Computed values

amorphous In-Ga-Zn-O (In:Ga:Zn = 3:1:1), Zn atom (bonded to 4 O at 1.97 to 2.05 Å), melt-quench model no. 5, without defects / r2SCAN with semicore states (remark: such values missed their lab check; a learned potential made the glass) / C_Q(⁶⁷Zn): 15.2 MHz
diamond cubic silicon, substitutional In atom next to a substitutional Te atom, charge 0, spin 1/2, about C3v symmetry, nucleus: Si with 4 Si at 2.35 to 2.36 Å, 5.75 Å from the atom with the most spin, mean of 3 alike / DD-PBE0 on HSE06 geometries (remark: the cell is far too small for this state) / Voronoi atomic spin population ρ: 0.004 electrons
t-zirconia, Be substituting for Zr / G0W0@r2SCAN + r2SCAN relaxation energies (remark: the host's gap may be too narrow; the carriers probably lie mostly on the host's atoms; not converged with the cell's size; not checked against measurements) / trap level E_t − E_v (+3/+2): 1.10 eV / trap level E_t − E_v (+2/-2): 1.70 eV
LaAlO₃ (amorphous), reaction La-O + H2 → La-H + H-O of one molecule with one La-O bond, breaking one 2.22 Å bond picked to give a low-energy product, where the target La has 6 bonds to O and the outgoing O has 3 to La, the breaking one meeting the others at 118° and 127° / PBE0-D3(BJ) on r2SCAN+rVV10 geometries (remark: the same calculation in r2SCAN+rVV10 missed its lab check on reaction energies; a learned potential made the glass; the search is unsure in glasses with a metal; the attacked bond doesn't fully break) / energy change on reaction, starting from the free gas and the gas-free glass (negative when favoured): -0.43 eV
the gas-phase protolysis SnH3(CH3) + H2 → SnH4 + CH4 / transition-state theory with Eckart tunneling on PW6B95-D3(BJ)//ωB97X-D3(BJ) (remark: the same calculation in ωB97M-V missed its lab check on rates) / log₁₀[k_∞(100 °C)/(cm³ molec⁻¹ s⁻¹)]: -48.9 / log₁₀[k_∞(200 °C)/(cm³ molec⁻¹ s⁻¹)]: -42.3 / log₁₀[k_∞(300 °C)/(cm³ molec⁻¹ s⁻¹)]: -37.2 / log₁₀[k_∞(400 °C)/(cm³ molec⁻¹ s⁻¹)]: -33.4
Sn on Ti's site in amorphous Ti38B25N37, mean over sites / PBEsol on r2SCAN geometries (remark: not checked against measurements; a learned potential made the glass; some hops don't start from their lowest state; some hops differ from the host atom's; sites were chosen for an easy hop of the host's atom) / E_b(solute–V_Ti), neighbouring pair, positive for attraction: 0.21 eV / vacancy-assisted diffusion activation energy measured from the Ti self-diffusion value (difference of migration barriers, less the binding to the vacancy): -1.27 eV
InGaZnO₄ (amorphous, surface OH: 6.9 nm⁻²), band of the O-H stretch of weakly hydrogen-bonded OH bonded to Ga (one mode per cell) at the reacting site before the step O-H* + AlMe3 → O-AlMe2* + CH4, 1.2 nm² surface cell / rev-vdW-DF2 (remark: such values missed their lab check in r2SCAN+rVV10; one small patch, and a learned potential made the glass) / harmonic wavenumber: 3661 cm-1
iron monoaluminide in Pm3̄m, #221 / DFT (PBEsol) / lattice parameter a: 2.842 Å [expt.: a = 2.9 Å (CsCl type)]
β-Si₃N₄(0001) surface with 6.0 NH₂ groups and 6.0 NH groups per nm², etch step (*N)2(*NH)Ge(NH2) + HCl(g) → (*N)2(*NH)GeCl + NH3(g) (HCl replacing NH2; Ge in place of the reacting Si atom), cell area 1.50 nm² / transition-state theory on HSE06-D3(BJ)//r2SCAN+rVV10 (remark: r2SCAN+rVV10 missed its lab check on barriers; a higher saddle may lie on the way; a proton is already shared or passed in the adsorbed state; the saddle covers only a later part of the step) / log₁₀ of the surface reaction rate constant k (s⁻¹) from the adsorbed state at 25 °C: -10.8 / log₁₀ of the surface reaction rate constant k (s⁻¹) from the adsorbed state at 250 °C: -0.6 / log₁₀ of the surface reaction rate constant k (s⁻¹) from the adsorbed state at 600 °C: 4.9
TiN(111)/monoclinic HfO₂(001)/TiN(111) capacitor, Ti atom (bonded to 4 N at 2.05 to 2.11 Å and 1 O at 2.23 Å; bonded to the added N; in the electrode's outer plane) at interstitial N (1.4 Å outside the electrode's outer plane) in a stack / r2SCAN ΔSCF (remark: atoms' shifts narrowly missed their lab check; one small model of the interface) / Ti 2p3/2 XPS peak position in binding energy (E_F = 0, calibrated to one measured peak): 454.69 eV / ΔBE of Ti 2p (reference: mean line inside the electrode, defect absent): -0.51 eV
amorphous In-Zn oxide (In:Zn = 1:1), In atom (bonded to 5 O; 3.86 Å from the defect) at an O vacancy (charge 0; the missing O was bonded to 3 In; nearest metals In at 2.0 Å, In at 2.3 Å, In at 2.6 Å, Zn at 3.2 Å and Zn at 3.3 Å) / DFT (r2SCAN) (remark: such values missed their lab check, which had only other elements; a learned potential made the glass; it may ionize in a larger cell) / ¹¹⁵In quadrupole coupling C_Q (eQV_zz/h): -286 MHz / asymmetry η_Q of the quadrupole coupling tensor: 0.37
amorphous In-Zn oxide (In:Zn = 1:3), O atom (bonded to 1 In and 3 Zn; 3.24 Å from the defect) at an O vacancy with one H 3.0 Å away (charge -1; as H on metal; the missing O was bonded to 1 In and 3 Zn; the metals nearest to the vacant site are Zn at 1.4 Å, Zn at 1.5 Å, In at 2.1 Å, Zn at 2.5 Å and Zn at 3.2 Å) / HSE06 on r2SCAN geometries (remark: such values missed their lab check; a learned potential made the glass; it may ionize in a larger cell; metals trap two of the electrons, and in HSE06 such forms are almost never as stable as charge +1) / oxygen-17 quadrupolar coupling C_Q: 3.72 MHz